DFT results

crystal; space group; functional; heat of formation [eV/atom]
Hf2Ga; P63/mmc; r²SCAN; -0.37
BiYSrBaO6; P222; r²SCAN; -2.65